First-principles data

We ran rev-vdW-DF2 on RhCl(CO)$_{2}$* → Rh(CO)$_{2}$* + Cl* on Rh(211) already carrying 7.5 × 10¹⁴ CH$_{3}$/cm² (surface cell area 1.07 nm²) (remark: the barrier may be too high, as the path starts above the reactants' lowest state; the saddle has no imaginary mode on a rigid slab) and found that its Rh-Cl distance in the transition state (breaking bond) is 2.80 Å, its net Bader charge on the adsorbate in the transition state is -0.64 e and its zero-point correction to the forward barrier is -0.01 eV.